When a (010) slab of Ni₁₀In₆PbGe₁₀ (space group Amm2, No. 38) is calculated with RPBE (remark: relaxed again to a volume 9% larger than its try's), the RPBE-calculated carbon adsorption energy ΔE_C* is 4.02 eV, the RPBE adsorption energy of CH₃ is 1.16 eV and the DFT-RPBE adsorption energy of atomic carbon minus that of CH₃ is 2.86 eV.
We ran RPBE on the (210) surface of FeB-type TiSi (space group Pnma) and found that its RPBE-calculated carbon adsorption energy ΔE_C* is 2.69 eV.
We ran RPBE on MgPt3B2 (space group P6222) and found that its RPBE-calculated carbon adsorption energy ΔE_C* is 2.29 eV.
We ran RPBE on the (221) surface of IrPt4Cu9Ga2 (space group P4/mmm) and found that its RPBE-calculated carbon adsorption energy ΔE_C* is 2.28 eV.
We ran RPBE on a (010) slab of Th₂Ni₂In (space group Cmmm, No. 65) and found that its RPBE-calculated carbon adsorption energy ΔE_C* is 1.72 eV.
When a (0001) slab of Nb₃Ni₄P₄S₄ (space group R3m, No. 160) (slab: large) is calculated with RPBE, the RPBE-calculated carbon adsorption energy ΔE_C* is 4.14 eV, the RPBE adsorption energy of CH₃ is 0.43 eV and the DFT-RPBE adsorption energy of atomic carbon minus that of CH₃ is 3.71 eV.
When the (0001) surface of Nb2Mo3Ni7P11S2 (space group P3m1) is calculated with RPBE, the RPBE-calculated carbon adsorption energy ΔE_C* is 4.85 eV, the RPBE adsorption energy of CH₃ is 0.73 eV and the DFT-RPBE adsorption energy of atomic carbon minus that of CH₃ is 4.12 eV.
We ran RPBE on the (010) surface of Zn12ScHfTi4O7N11 (space group Pc) and found that its RPBE-calculated carbon adsorption energy ΔE_C* is 3.87 eV.
We ran RPBE on a (001) slab of Ho₂CoGe₆ (space group Cmce, No. 64) and found that its RPBE-calculated carbon adsorption energy ΔE_C* is 3.42 eV, its RPBE adsorption energy of CH₃ is 0.29 eV and its DFT-RPBE adsorption energy of atomic carbon minus that of CH₃ is 3.13 eV.
When the (112) surface of ZrTi3Si4 (space group Pmmn) is calculated with RPBE, the RPBE-calculated carbon adsorption energy ΔE_C* is 2.14 eV.
When a (110) slab of Mg₂Ir₅ZnB₂ (space group P4/mbm, No. 127) is calculated with RPBE, the RPBE-calculated carbon adsorption energy ΔE_C* is 0.90 eV, the RPBE-calculated oxygen adsorption energy ΔE_O* is -0.13 eV and the RPBE adsorption energy difference E_ads(C) − E_ads(O) is 1.03 eV.
When the (112) surface of TbNiGe (space group I41md) is calculated with RPBE, the RPBE-calculated carbon adsorption energy ΔE_C* is 2.13 eV.
When the (0001) surface of Ba3La2Bi3 (space group P63/mcm) is calculated with RPBE, the RPBE-calculated carbon adsorption energy ΔE_C* is 2.43 eV, the RPBE adsorption energy of CH₃ is 0.09 eV and the DFT-RPBE adsorption energy of atomic carbon minus that of CH₃ is 2.34 eV.
We ran RPBE on a (001) slab of SrHfN₂ (space group P4/nmm, No. 129) and found that its RPBE-calculated carbon adsorption energy ΔE_C* is 2.90 eV.
When the (100) surface of Ir2PbSn3Ge2 (space group P21/c) is calculated with RPBE, the RPBE-calculated carbon adsorption energy ΔE_C* is 4.01 eV, the RPBE adsorption energy of CH₃ is 1.13 eV and the DFT-RPBE adsorption energy of atomic carbon minus that of CH₃ is 2.89 eV.
We ran RPBE on a (001) slab of La₃Pd₄Zn₇ (space group C2/m, No. 12) and found that its RPBE-calculated carbon adsorption energy ΔE_C* is 2.94 eV.
When a (011̄2) slab of Pd₂₀Te₇ (space group R3̄, No. 148) is calculated with RPBE, the RPBE-calculated carbon adsorption energy ΔE_C* is 2.41 eV.
We ran RPBE on HfZnGa₅P₇ (space group C222, No. 21) (remark: +2.93 eV on another face) and found that its RPBE-calculated carbon adsorption energy ΔE_C* is 2.53 eV.
We ran RPBE on a (001) slab of Ta₂Mo₁₆H₃Te₂₄ (space group P1̄, No. 2) (slab: large) and found that its RPBE-calculated carbon adsorption energy ΔE_C* is 3.41 eV, its RPBE-calculated oxygen adsorption energy ΔE_O* is -0.62 eV and its RPBE adsorption energy difference E_ads(C) − E_ads(O) is 4.03 eV.
We ran RPBE on a (111) slab of Pd₆In₂B (space group Fm3̄m, No. 225) (slab: large) and found that its RPBE-calculated carbon adsorption energy ΔE_C* is 4.13 eV, its RPBE adsorption energy of CH₃ is 1.04 eV and its DFT-RPBE adsorption energy of atomic carbon minus that of CH₃ is 3.10 eV.
When the (001) surface of Ba7Ru8Ga24 (space group P4/mmm) (slab: large) is calculated with RPBE, the RPBE-calculated carbon adsorption energy ΔE_C* is 2.71 eV, the RPBE-calculated oxygen adsorption energy ΔE_O* is -1.05 eV and the RPBE adsorption energy difference E_ads(C) − E_ads(O) is 3.76 eV.
We ran RPBE on NbCoSi (space group Pnma, No. 62) (slab: large) (remark: +1.44 eV on another face) and found that its RPBE-calculated carbon adsorption energy ΔE_C* is 1.80 eV.
We ran RPBE on the (0001) surface of TcGaAl (space group P3212) and found that its RPBE-calculated carbon adsorption energy ΔE_C* is 1.99 eV.
We ran RPBE on a (112̄0) slab of Bi₃InTe₆ (space group R3m, No. 160) and found that its RPBE-calculated carbon adsorption energy ΔE_C* is 4.31 eV.